r2SCAN+rVV10//rev-vdW-DF2 predicts that RuF5 adsorbed on Ru(0001) precovered with 5.9 CH3 per nm² (1.02 nm² cell) (remark: the same calculation in rev-vdW-DF2 missed its lab check on clean surfaces) has an energy of adsorption (negative = exothermic) of -4.69 eV and an E_ads − E_ads(clean surface), positive if weaker of 0.22 eV.
rev-vdW-DF2 gives CuI on Al-terminated theta-phase CuAl₂(001) with a preadsorbed hydrogen density of 19.2 × 10¹⁴ atoms/cm² (1.46 nm² cell) (remark: this method missed its lab check on clean surfaces) an energy of adsorption (negative = exothermic) of -3.35 eV and an E_ads − E_ads(clean surface), positive if weaker of -0.16 eV.